Task: estimate the LDA result for antipolar orthorhombic Pbca ZrO2 with cation fractions of 6.25% aluminum and 6.25% vanadium (no applied stress, one SQS realization with cell contents Zr28Al2V2O64) (remark: not checked against measurements).
Answer: total energy difference with respect to the monoclinic polymorph 39.9 meV per formula unit